tetragonal Sr2FeCrAsO3 in P4/nmm, #129 by r²SCAN and PBEsol+U => highest polar longitudinal optical phonon frequency 693 cm^-1
CdAl4As4S in R3m by r²SCAN => highest polar longitudinal optical phonon frequency 473 cm^-1
orthorhombic CsYCdSe3 in Cmcm, #63 by r²SCAN and r²SCAN+rVV10 => highest polar longitudinal optical phonon frequency 226 cm^-1
cubic ZrRhAs in F-43m, #216 by r²SCAN => highest polar longitudinal optical phonon frequency 259 cm^-1